DFT results

Formula & Space group & Theory & Wavenumber of the lowest-lying optical phonon at the Brillouin zone centre (negative if imaginary) [cm^-1] & ⟨ε$_∞$⟩ & Long-wavelength index of refraction (isotropic average) \\
\hline
monoclinic B$_3$AlN$_4$ & Cm, monoclinic & GGA-PBEsol & 248.6 & 7.109 & 2.666 \\